Computed values

r²SCAN+rVV10 gives cubic Ti2LaRbO6 [Pm-3m] an incompressibility of 194 GPa.
r²SCAN+U predicts that monoclinic MoTeO6 [P21] has an incompressibility of 80 GPa.
r²SCAN+U gives Zn11Ni9Al2O22(OH)2 [C2/m] an incompressibility of 182 GPa.
r²SCAN+U predicts that monoclinic CrGa3O6 [P21/m] has an incompressibility of 183 GPa.
r2SCAN predicts that tetragonal CaLi4O [P4/nmm] has an incompressibility of 25 GPa.
r2SCAN gives rhombohedral ZrHf4Pb5O15 [R-3] an incompressibility of 36 GPa.
r2SCAN predicts that rhombohedral Sn26Pd27Ti25 [R3] has an incompressibility of 130 GPa.
In the lab, CuGaSe2 (I-42d) shows a bulk modulus of 71 GPa (chalcopyrite). r2SCAN gives chalcopyrite copper gallium diselenide [I-42d] an incompressibility of 70 GPa.
r²SCAN+U predicts that Y7AlW8O32 [P1] has an incompressibility of 152 GPa.
r2SCAN gives ZrAs2 [Pnnm] an incompressibility of 110 GPa.
r²SCAN+rVV10 gives tetragonal Gd4PbSe3 [I4/mmm] an incompressibility of 73 GPa.
r²SCAN+rVV10 gives beta-Zn2BaAs2 an incompressibility of 58 GPa.
r2SCAN predicts that orthorhombic Ti3Zr2Si4 [Pnma] has an incompressibility of 152 GPa.
r2SCAN predicts that MnAl2O5 [Cmcm] has an incompressibility of 210 GPa.
r2SCAN predicts that monoclinic AlBeMgCuS4 [Pc] has an incompressibility of 81 GPa.
r2SCAN predicts that monoclinic CrSi2O7 [C2] has an incompressibility of 23 GPa.
r2SCAN gives orthorhombic PdPt2Si [Cmcm] an incompressibility of 212 GPa.
r2SCAN predicts that Nb6Si2O11 [C2/m] has an incompressibility of 162 GPa.
r²SCAN+U gives monoclinic Fe5CaO9 [P21/c] an incompressibility of 178 GPa.
r2SCAN predicts that tetragonal ZrNTe [P4/nmm] has an incompressibility of 34 GPa.
r²SCAN+rVV10 predicts that orthorhombic CdAgTlTe2 [Pnma] has an incompressibility of 35 GPa.
r2SCAN gives HfCd [P4/mmm] an incompressibility of 87 GPa.
r²SCAN+U predicts that tetragonal MnSmSrO4 [I4mm] has an incompressibility of 151 GPa.
In experiments on Ti2O3 (α-Al2O3 type, R-3c), the bulk modulus is 207.63 GPa (296 K, adiabatic, Hill average of single-crystal constants, ultrasonic pulse). r²SCAN+U gives monoclinic titanium(III) oxide (Ti2O3) [C2/c] an incompressibility of 181 GPa.
r2SCAN gives hexagonal TaCoSr2O6 [P63/mmc] an incompressibility of 171 GPa.
r²SCAN+rVV10 predicts that tetragonal MgCaTe2 [I-42d] has an incompressibility of 30 GPa.
r2SCAN gives Zr2Ti3N6 [P-1] an incompressibility of 234 GPa.
r2SCAN predicts that tetragonal AlMgRb2Ge2 [P-4m2] has an incompressibility of 18 GPa.
r2SCAN gives GeB3O6 [Pa-3] an incompressibility of 8 GPa.
r2SCAN gives trigonal Al2Ru2CoTi [P-3m1] an incompressibility of 216 GPa.
r2SCAN gives cubic Bi2Ca4Se [Fd-3m] an incompressibility of 29 GPa.
r²SCAN+rVV10 predicts that trigonal Hf6K2P3Te6 [P-31m] has an incompressibility of 50 GPa.